Calculated properties

ZrRuAl [Cmcm, No. 63]
functional: DFT-r2SCAN
C11: 264 GPa
C12: 148 GPa
C13: 110 GPa
C22: 231 GPa
C23: 93.8 GPa
C33: 276 GPa

Mg2Nb2MoO8 [C2/c, No. 15]
functional: DFT-HSE06
calculated smallest valence-to-conduction band separation at the same k-point: 1.41 eV

PbMgNiF6 [P-31c, No. 163]
functional: r2SCAN+U
F 2p orbital occupancy per atom: 5.7
occupied F 2p band center relative to the valence band maximum: -3.14 eV

CsBaMnS4 [P21/m, No. 11]
functional: r2SCAN+rVV10
E_hull: 61 meV per atom
E_coh: 4.05 eV per atom
density: 3.74 g/cm³